{"compound": "interstitial Rh solute atom in amorphous Si:H with c_H = 10 at.%", "system": "averaged over the lowest-energy site in each cell", "method": "HSE06 on r²SCAN geometries", "remark": "not checked against measurements; a learned potential made the glass; a charge between them is left out, as it didn't stay on the guest", "charge-state transition level (+/-) referenced to the VBM [eV]": 0.75}
{"compound": "ordered In0.75Al0.25As", "space_group": "P-43m", "system": "substitutional K impurity at the Al site (K_{Al}), atomically ordered alloy", "method": "DD-RSH-CAM", "remark": "spin-orbit coupling matters here, and is left out", "charge-state transition level (+/0) referenced to the VBM [eV]": 0.17, "charge-state transition level (+/0) under the CBM [eV]": 0.98}
{"compound": "β-gallium oxide", "system": "Hf–Li complex (Hf_{Ga}–Li_{Ga}), minimum-energy configuration at every charge state", "method": "HSE06", "remark": "not checked against measurements", "charge-state transition level (0/-) referenced to the VBM [eV]": 1.15, "pressure dependence of the (0/-1) level above EV, d(ET − EV)/dP [meV/GPa]": -1, "pressure coefficient of the (0/-1) transition level relative to the conduction band, as depth below the CBM [meV/GPa]": 47}
{"compound": "an extra Co atom in amorphous Si4O5N2", "system": "mean over cells' lowest sites", "method": "PBEsol on r²SCAN geometries", "remark": "not checked against measurements; a learned potential made the glass; charge or spin leaves the guest in some cells; an electronic state is unsure; inside a band", "charge-state transition level (3+/2+) referenced to the VBM [eV]": -1.12}
{"compound": "cubic Y2O3", "space_group": "Ia-3", "system": "Al on Y's site, on the Y site with 6 O neighbours at a mean 2.28 Å, net spin 2 μB at charge +2 and 1 μB at charge +1", "method": "HISS", "remark": "this method missed its lab check", "charge-state transition level (2+/+) referenced to the VBM [eV]": 1.16, "charge-state transition level (2+/+) under the CBM [eV]": 5.26}
{"compound": "Co atom dissolved interstitially in amorphous Na2Si2O5", "system": "averaged over the lowest-energy site in each cell", "method": "HSE06 on r²SCAN geometries", "remark": "not checked against measurements; a learned potential made the glass", "charge-state transition level (2+/+) referenced to the VBM [eV]": 3.46, "charge-state transition level (+/-) referenced to the VBM [eV]": 4.45}
{"compound": "monoclinic HfO2", "space_group": "P21/c", "system": "La on Hf's site next to interstitial Li, in its lowest form at each charge", "method": "r2SCAN", "remark": "not checked against measurements", "charge-state transition level (+/0) referenced to the VBM [eV]": 0.04, "pressure dependence of the (+1/0) level above EV, d(ET − EV)/dP [meV/GPa]": -5, "pressure coefficient of the (+1/0) transition level relative to the conduction band, as depth below the CBM [meV/GPa]": 10}
{"compound": "zircon (ZrSiO4)", "system": "substitutional Cu impurity at the Si site (Cu_{Si})", "method": "HSE06", "remark": "less sure for a partly filled d or f shell; the host's gap may be too narrow; this method missed its lab check", "charge-state transition level (2-/3-) referenced to the VBM [eV]": 5.26, "charge-state transition level (2-/3-) under the CBM [eV]": 1.20}
{"compound": "C", "space_group": "Fd-3m", "system": "Si on C's site next to a vacancy of C, net spin 2 μB at charge 0 and 1 μB at charge -1", "method": "DD-r²SCAN", "charge-state transition level (0/-) referenced to the VBM [eV]": 1.56, "charge-state transition level (0/-) under the CBM [eV]": 4.03}
{"compound": "theta-alumina", "space_group": "C2/m", "system": "Hf–Si complex (Hf_{Al}–Si_{Al}), minimum-energy configuration at every charge state", "method": "r2SCAN", "remark": "not checked against measurements", "charge-state transition level (0/-) referenced to the VBM [eV]": 5.18, "pressure dependence of the (0/-1) level above EV, d(ET − EV)/dP [meV/GPa]": 5, "pressure coefficient of the (0/-1) transition level relative to the conduction band, as depth below the CBM [meV/GPa]": 40}
{"compound": "an extra Sr atom in hydrogenated amorphous silicon, with 10% H", "system": "mean over cells' lowest sites", "method": "r²SCAN+rVV10 on r²SCAN geometries", "remark": "not checked against measurements; a learned potential made the glass; a charge between them is left out, as it didn't stay on the guest", "charge-state transition level (2+/0) referenced to the VBM [eV]": 0.53}
{"compound": "diamond cubic Si", "space_group": "Fd-3m", "system": "Au on Si's site next to interstitial vanadium (V, which isn't a vacancy), net spin 1 μB at charge +1 and 2 μB at charge 0", "method": "HISS", "remark": "may be a broken-symmetry spin state; this method missed its lab check", "charge-state transition level (+/0) referenced to the VBM [eV]": 0.43, "charge-state transition level (+/0) under the CBM [eV]": 1.00}